First-principles data

compound & symmetry & theory & remark & formation energy [eV per atom] \\
\hline
ZrS2Br2 & C2/m & PET-OMat-S+D3(BJ) (machine-learned potential) & - & -1.4 \\
CuTl₂PSe₂ & No. 119 & HSE06 & - & -0.2 \\
Hf₂ZrN & No. 65 & vdW-DF & - & -1.0 \\
BaGeSi & No. 187 & AM05 & - & -0.4 \\
Mg₂YZn₄ & No. 139 & r2SCAN+rVV10+SOC & - & -0.2 \\
Ba2CuZnGe2 & P-6m2 & PET-OMAD-S (machine-learned potential) & - & -0.4 \\
Nb5AlC2 & P-6m2 & PET-OMAD-S (machine-learned potential) & - & -0.4 \\
Cd8S6SeTe & R3m & r2SCAN & - & -0.8 \\
CuAgSiSe₃ & No. 4 & LDA & doubtful: it includes the strain energy of another functional's geometry & -0.2 \\
Sn₃Ge₃Se₄Te₂ & No. 8 & r2SCAN & - & -0.2 \\
Ca₃Sn₂Cu₂As₄ & No. 164 & PBEsol & - & -0.7 \\
Pt₄Al₃Ge & No. 6 & r2SCAN & - & -0.9 \\
SrK₂SiS₃Se & No. 1 & rev-vdW-DF2 & doubtful: it includes the strain energy of another functional's geometry & -1.4 \\
Ti₅W & No. 2 & OFR2 & - & 0.0 \\
Rb4HCl2Br & P2/m & vdW-DF-cx & - & -1.8 \\
Sn₄CGe₃ & No. 38 & HSE06 & - & 0.6 \\
PbSiS₂Se₂ & No. 5 & PBEsol & - & -0.3 \\
Sr₂MgGa₇ & No. 21 & r2SCAN+D3(BJ) & doubtful: it includes the strain energy of another functional's geometry & -0.5 \\
Ca₄N₂BrI & No. 166 & SCAN & - & -1.6 \\
In₃Ga₂Tl₂P₇ & No. 160 & MS1 & doubtful: it includes the strain energy of another functional's geometry & -0.1 \\
ordered In₀.₂Al₀.₈P & No. 82 & SevenNet-l3i5 (machine-learned potential) & - & -0.6 \\
VCr₃S₆ & No. 148 & MACE-MPA-0 (machine-learned potential) & not the ground state & -0.8 \\
ordered Cd₀.₅Zn₀.₅O & No. 115 & RPA@r2SCAN & - & -1.4 \\
ZnInF₆ & No. 148 & r2SCAN & - & -2.3 \\
VZr₂TiN₄ & No. 65 & MACE-MPA-0 (machine-learned potential) & - & -1.5 \\
Ca2TaNO3 & Cmcm & WC & doubtful: it includes the strain energy of another functional's geometry & -2.8 \\
NiCuSb₂ & No. 164 & HSE06 & - & -0.2 \\
BaPdZn₂ & No. 160 & r2SCAN+SOC & - & -0.5 \\
AgC₂SeSO₆F₆ & No. 1 & LDA & doubtful: it includes the strain energy of another functional's geometry & -1.1 \\
Sn2PtS3Se3 & Cm & optB88-vdW & doubtful: it includes the strain energy of another functional's geometry & -0.4 \\
CdHf₃N₄ & No. 221 & r2SCAN & - & -1.4 \\
In₂H₂I₃Br & No. 42 & BLYP & doubtful: it includes the strain energy of another functional's geometry & -0.3 \\